Computed values

crystal & space group & system & functional & remark & result \\
\hline
the reaction cyclo[CH(O)CHCHCHCHCH]* → C6H6* + O* on Ir(100) & - & - & RPBE//rev-vdW-DF2 & - & activation energy from the adsorbed reactant 0.26 eV \\
clean (111) surface of rhodium & - & band of the antisymmetric N-C stretch of CH3 bonded to N (mixed with the rock of CH3 bonded to N; the lower in wavenumber of 2 such; one mode per cell) at the reacting site before the step NMe2* + H* → HNMe2 (earlier: HNMe2 dissociates at a bond to H), A$_{cell}$ = 1.0 nm² & DFT-PBEsol & such values missed their lab check in r2SCAN+rVV10 & ν̃_harm 997 1/cm \\
CH$_{2}$OH adsorbed on Ru(10-15) precovered with p-cymene at 0.6 molecules per nm² & - & 1.69 nm² cell, cymene: p-cymene & RPBE//rev-vdW-DF2 & the same calculation in rev-vdW-DF2 missed its lab check on clean surfaces; the search may have missed a lower arrangement of the layer; the clean surface's cell may differ in width & change in adsorption energy relative to the clean surface (positive = weaker binding) 0.11 eV \\
a shorted capacitor of polar (Pca21) ZrO2 (001) between Ti-ended TiB2(0001) electrodes & - & 8 cation planes thick, AlB2-type TiB2 strained to fit the film, abrupt single-domain model, polarization counted from cubic fluorite, at the interface that the polarization points away from & r²SCAN+rVV10 & not checked against measurements; the film became distorted at an interface & film–electrode spacing, measured from the outermost cations to the first electrode plane 2.82 angstrom; vertical buckling in the electrode's terminating layer at the interface 0.11 angstrom; QTAIM charge per unit area on the closer half of the electrode 5.87 e/nm²; average Bader charge per O atom in the film's outermost O layer -1.41 e; greatest out-of-plane protrusion of the film's O atoms past its interfacial cation layer 1.62 angstrom \\
gas-phase dissociative ionization e⁻ + Sc(vinyl)3 → Sc(vinyl)2 + C2H3⁺ + 2 e⁻ & - & - & CCSD(T)//ωB97X-D3(BJ) & not checked against measurements & thermodynamic threshold (T = 0 K) 12.43 eV \\
the gas-phase protolysis AlH(CH3)2 + PH3 → AlH(CH3)(PH2) + CH4 & - & - & transition-state theory with Eckart tunneling on ωB97M-V//ωB97X-D3(BJ) & this method missed its lab check on rates & common logarithm of the high-pressure limiting rate coefficient in cm³ molecule⁻¹ s⁻¹ at 100 °C -26.7; common logarithm of the high-pressure limiting rate coefficient in cm³ molecule⁻¹ s⁻¹ at 200 °C -23.9; common logarithm of the high-pressure limiting rate coefficient in cm³ molecule⁻¹ s⁻¹ at 300 °C -22.0; common logarithm of the high-pressure limiting rate coefficient in cm³ molecule⁻¹ s⁻¹ at 400 °C -20.7 \\
zinc-blende InP & F-43m & In on P's site, net spin 0 μB at charge +4 and 1 μB at charge +3 & DD-r²SCAN & one charge is never the lowest (negative U) & (4+/3+) charge transition level above the VBM 0.29 eV; (4+/3+) charge transition level below the CBM 1.19 eV \\
elementary step CH$_{2}$C* → CHC* + H* on the Al/Cu-terminated θ-CuAl$_{2}$(101) surface & - & - & RPBE//rev-vdW-DF2 & the surface itself rearranges & activation energy from the adsorbed reactant 1.35 eV \\
monoclinic (P21/c) ZrO2 with S on 1.56% of the anion sites & - & stress-free, Zr32O63S cell & r²SCAN+rVV10 & not checked against measurements & smallest pseudocubic lattice constant 5.131 angstrom; intermediate-length cell edge in the pseudocubic setting 5.254 angstrom; longest edge of the pseudocubic cell 5.267 angstrom \\
In at the Σ13 (431)[-111] symmetric tilt grain boundary in bcc Mo & - & one solute atom per 1.01 nm² & DFT (r2SCAN) & only its sign was checked against measurements & solute-induced change in the work of separation per solute atom in the Rice-Wang model, solute staying where cleavage leaves it (negative = embrittling) -1.42 eV; W$_{sep}$(segregated) − W$_{sep}$(clean), as-cleaved solute position -0.22 J/m² \\
an α-In2Se3-type monolayer of Ga2S2Se (S-Ga-S-Ga-Se from the bottom) & - & relaxed from a polar start, fourfold metal below and sixfold above & DFT (r2SCAN) & not checked against measurements & a-axis lattice constant 3.676 angstrom; distance between the top and bottom atomic planes 5.99 angstrom; middle anion height relative to the mean metal height, up positive 0.337 angstrom; P_2D (out of plane, positive upward) -11.21 pC/m; vacuum-to-vacuum electrostatic potential step (top minus bottom) -1.266 V \\
H in-diffusion at Si-terminated PtSi(011) & - & axis convention b < a < c, the least-bound H of an adlayer with θ(H) = 10.1 nm⁻² (8 per cell), other H atoms remaining on the surface, hop from the preferred site 0–2.37 Å deep to the preferred site 2.37–4.73 Å deep & rev-vdW-DF2 & not checked against measurements & ZPE-uncorrected overall barrier 0.38 eV; ΔE$_{ZPE}$ (transition state minus initial state) 0.02 eV; pre-exponential factor k$_{0}$ of the rate coefficient at 300 °C 6.9e+12 s⁻¹ \\
hydroxylated (001) face of monoclinic-phase HfO$_{2}$ bearing 7.6 bridging OH groups per square nanometer & - & B atom (bonded to 3 Cl, and to O of the surface) of intact adsorbed BCl3, adsorbed at a surface density of 0.95 × 10¹⁴ per cm² & HSE06 ΔSCF on r²SCAN+rVV10 geometries & not checked against measurements & B 1s BE shift from B with 3 bonded Cl neighbors in BCl$_{3}$ vapor -2.03 eV \\
Cu$_{3}$Sn & Pmmn & D0a with b < c < a, tensile loading in the [001] direction, remaining five stress components at zero & DFT-PBEsol & the same calculation in r2SCAN missed its lab check & ideal tensile strength (ITS, first local maximum in true stress) 6.76 GPa \\
BiSbTe$_{3}$ & P2/m & vanadium at the Sb position, ordered phase of the alloy, optimal growth conditions for incorporation, chemical potentials of -1.22 eV (V) and 0 eV (Sb) relative to their elemental references & r²SCAN+rVV10 with HSE06 band edges & an unsure finite-size correction; not checked against measurements & formation energy at the VBM for charge state +2 1.32 eV; formation energy at the VBM for charge state 0 0.68 eV; formation energy at the VBM for charge state -1 0.77 eV; formation energy (E$_{F}$ = E$_{g}$/2) 0.46 eV \\
the gas-phase dissociative ionization e⁻ + GeH3(hmds) → GeH2(hmds) + H⁺ + 2 e⁻ & - & hmds: bis(trimethylsilyl)amido & B2GP-PLYP-D3(BJ)//ωB97X-D3(BJ) & not checked against measurements & thermodynamic threshold (T = 0 K) 16.98 eV \\